formula	case	method	remark	isotropic hyperfine constant a of ⁵⁵Mn [MHz]	uniaxial hyperfine parameter b of manganese-55 (defined by A∥ = a + 2b) [MHz]
diamond-cubic Ge	substitutional manganese impurity, at the measured lattice, charge -2, spin 5/2, about Td symmetry, nucleus: Mn with 4 Ge at 2.45 to 2.46 Å, part of the defect and with the most spin	HSE06	transition-metal guests' couplings missed their lab check; the orbital term is left out, and may be large	-48.7	0.00